Computed values

[r²SCAN+rVV10] CaScSe2 [P4/nmm], (100) surface, 6.0 Å film: workfunction = 2.93 eV